Calculated properties

| formula | symmetry | case | functional | remark | formation enthalpy [eV/atom] |
|---|---|---|---|---|---|
| GeNiPdPt2Si | P3m1, no. 156 | 4/4 superlattice | MACE-MPA-0 (machine-learned potential) | - | -0.46 |
| Ba2MgSe4Sr | P2/m, no. 10 | - | GGA-PBEsol | - | -1.77 |
| Ba2Cu3MgSb4 | P-4m2, no. 115 | - | GGA-PBEsol | - | -0.56 |
| CdPb2S2Se2Sn | Pm, no. 6 | 3/3 superlattice | MACE-MPA-0 (machine-learned potential) | - | -0.49 |
| Li2RbSeTeTl | P4mm, no. 99 | 1/1 superlattice | r²SCAN | doubtful: it includes the strain energy of another functional's geometry | -1.07 |
| CrMoB | P4/mbm | 1 + 1 superlattice | optB88-vdW | doubtful: it includes the strain energy of another functional's geometry | -0.29 |
| CNbZr | P3m1, no. 156 | 1/1 superlattice | rSCAN | - | -0.65 |
| PbSnW6 | F4132, no. 210 | 2/2 superlattice | GGA-PBEsol | - | 0.53 |